Calculated properties

When KAgFeCrV2O9 (P21/m) is calculated with a learned potential, on a structure that the potential relaxed and DFT didn't, the volume of the MLFF-optimized structure without DFT optimization is 15.75 A^3/atom, the MLFF formation energy E_form of the MLFF-optimised structure without DFT re-optimisation is -2.018 eV atom⁻¹ and the ML-potential decomposition energy (negative if stable, structure relaxed by the potential and not by DFT) is 73 meV/atom.
We ran r²SCAN on Mg1 Mo1 N2 (R3m) and found that its shear modulus G is 191 GPa and its Young's modulus is 461 GPa.
We ran r2SCAN+U on CuAuCrO5 (Cmme) and found that its magnetic moment is 0.00 μ_B/atom.
We ran HSE06 on KYGe (Pnma) and found that its calculated direct gap Eg^dir is 1.46 eV and its calculated band gap including spin-orbit coupling is 1.46 eV.
When O7 Ru1 Ti2 (P21/c) is calculated with r2SCAN+rVV10, the average volume per atom is 10.6 A^3/atom.
We ran r²SCAN on Bi1 Ca2 In5 (Pbam) and found that its bulk modulus is 42 GPa.
We ran r2SCAN+U on BiMnO3 (P21/c) and found that its shear modulus G is 58 GPa and its Young's modulus is 150 GPa.
We ran HSE06 with spin-orbit coupling on Cs1 H3 Pb1 (Pm-3m) and found that its calculated E_gap is 0.27 eV.